When AlCo$_4$Mn$_2$Ge in P4/mmm is calculated with PBEsol+SOC, the electronic DOS in a window of about ±0.2 eV centered on the Fermi energy is 0.398 states/eV per atom, the largest on-site spin moment is 2.805 Bohr magnetons and the magnitude of the largest atomic orbital magnetic moment is 0.022 Bohr magnetons.
When Sn$_2$Au$_2$Y in P4/nmm (cell parameters taken from YCu$_2$Sn$_2$) is calculated with hybrid DFT (HSE06), the electronic DOS in a window of about ±0.2 eV centered on the Fermi energy is 0.287 states/eV per atom.
When CdHf$_2$C in Cmcm is calculated with DFT (r2SCAN), the electronic DOS in a window of about ±0.2 eV centered on the Fermi energy is 0.324 states/eV per atom.
We ran DFT (PBEsol) on SnCoRhSrSi in Imm2 and found that its electronic DOS in a window of about ±0.2 eV centered on the Fermi energy is 0.409 states/eV per atom.
We ran rSCAN on GaAu$_2$Mn in Fm-3m and found that its electronic DOS in a window of about ±0.2 eV centered on the Fermi energy is 0.369 states/eV per atom, its ⟨v$_F$⟩ is 9.153 10⁵ m/s, its spin polarisation in the vicinity of the Fermi level is -23.26 % and its largest on-site spin moment is 4.025 Bohr magnetons.
We ran DFT (PBEsol) on PdV$_2$Si$_2$ in P4/mbm and found that its electronic DOS in a window of about ±0.2 eV centered on the Fermi energy is 0.840 states/eV per atom.
When Ni$_3$MnFe in Cmcm (pressure: 7.5 GPa) is calculated with DFT (r2SCAN), the electronic DOS in a window of about ±0.2 eV centered on the Fermi energy is 0.497 states/eV per atom, the spin polarisation in the vicinity of the Fermi level is -42.56 % and the largest on-site spin moment is 3.662 Bohr magnetons.
When Ga$_6$AuCa in P4/mmm (pressure: 5 GPa) is calculated with DFT (r2SCAN), the electronic DOS in a window of about ±0.2 eV centered on the Fermi energy is 0.223 states/eV per atom.
We ran hybrid DFT (HSE06) on HgCd$_4$SeTe$_4$ in I4mm and found that its electronic DOS in a window of about ±0.2 eV centered on the Fermi energy is 0.270 states/eV per atom.
When tungsten tetraboride in Immm ([100]–[010] shear strain: +2.25%) is calculated with DFT (LDA), the electronic DOS in a window of about ±0.2 eV centered on the Fermi energy is 0.094 states/eV per atom.
We ran DFT (LDA) on NiCuRu$_4$ in P3m1 and found that its electronic DOS in a window of about ±0.2 eV centered on the Fermi energy is 0.998 states/eV per atom.
When PtCo2CuRuAl5 in Cm (+3% uniaxial strain along [010]) is calculated with DFT (r2SCAN), the electronic DOS in a window of about ±0.2 eV centered on the Fermi energy is 0.592 states/eV per atom, the strain-induced change in total energy is 8.130 meV atom⁻¹ and the applied uniaxial stress (σ > 0 for tension) is 6.349 GPa.